First-principles data

r²SCAN predicts that the (Oᵢ + B_Si) complex in Si (charge -1, C1 but nearly Cs symmetry, local vibrational mode: the highest of 5, an asymmetric Si-O-Si stretch) has an ω_harm of 1152 cm-1, a harmonic frequency calculated in the 64-atom host supercell with one k-point of 1159 cm-1 and a harmonic frequency ω with the defect oxygen atom labeled as ¹⁸O instead of ¹⁶O of 1099 cm-1.
PBEsol predicts that the band of the C-H stretch of CH3 bonded to N (mixed with the symmetric C-H stretch of CH2 bonded to C and N; the 4th highest in wavenumber of 4 such; 2 modes per cell) at the reacting site after the step N-H* + Hf(NEtMe)4 → N-Hf(NEtMe)3* + HNEtMe on β-Si₃N₄(0001) (NH₂: 6.0 nm⁻², NH: 6.0 nm⁻²) (cell area 1.5 nm²) (remark: such values missed their lab check in r2SCAN+rVV10; the product may have lower forms) has a harmonic band position averaged over modes with intensities as weights of 2833 cm-1.
HSE06-D3(BJ) predicts that the band of the O-H stretch of OH bonded to Si (4 modes per cell) on OH-terminated α-cristobalite SiO₂(101) with 4.9 single Si-OH groups per nm² (cell area 1.6 nm²) (remark: such values missed their lab check in r2SCAN+rVV10) has a harmonic band position averaged over modes with intensities as weights of 3840 cm-1.
ωB97X-D3(BJ) gives gaseous ZrH2⁻ (doublet, anion of: zirconium dihydride) a harm. freq. (mode 1/3, ascending) of 404 cm-1, a harm. freq. (mode 2/3, ascending) of 1355 cm-1 and a harm. freq. (mode 3/3, ascending) of 1433 cm-1.
ωB97X-D3(BJ) predicts that gaseous CoH2⁺ (triplet, rearranged, cation of: cobalt dihydride) has a harm. freq. (mode 1/3, ascending) of 1204 cm-1, a harm. freq. (mode 2/3, ascending) of 1337 cm-1 and a harm. freq. (mode 3/3, ascending) of 3806 cm-1.
rev-vdW-DF2 predicts that the band of the bend of CH bonded to two C (mixed with the bend of CH bonded to two C and Cu; bend of NH bonded to C and two Cu; the 2nd highest in wavenumber of 8 such; one mode per cell) at the reacting site after the step aniline → NHPh* + H* (aniline dissociates at a bond to H) on clean Cu(111) surface (cell area 0.9 nm²) (remark: such values missed their lab check in r2SCAN+rVV10; the product may have lower forms) has a harmonic vibrational wavenumber ν̃ of 1292 cm-1.
RPBE at r2SCAN's lattice predicts that the (C_Al + C_Al) complex in α-Al₂O₃ in No. 167 (charge -4, C1 symmetry, local vibrational mode: the 2nd highest of 5, shared by the defect's C and C) (remark: its lab check passed, but had no case like this) has an ω_harm of 1372 cm-1.
PBEsol at r2SCAN's lattice predicts that the point defect B_Hf in monoclinic HfO₂ in No. 14 (charge -1, C1 symmetry, local vibrational mode: the 2nd highest of 3) (remark: its lab check passed, but had no case like this) has an ω_harm of 1131 cm-1.
PBEsol predicts that the band of the C-H stretch of CH3 bonded to N (the 3rd highest in wavenumber of 3 such; 2 modes per cell) at the reacting site after the step N-H* + Hf(NEtMe)4 → N-Hf(NEtMe)3* + HNEtMe on (10-10) surface of AlN with one NH₂ group bonded to each outermost aluminum and one hydrogen atom to each outermost nitrogen (cell area 0.9 nm²) (remark: the product may have lower forms) has a harmonic band position averaged over modes with intensities as weights of 2806 cm-1.